Simulation summary

BuNH2 adsorbed on Mo(110), with half a layer of O in threefold hollows (2×1) (molecular adsorption, coverage 0.89 nm⁻²) was studied in rev-vdW-DF2, where its shortest N(adsorbate)-Mo(surface) bond length equals 2.34 Å.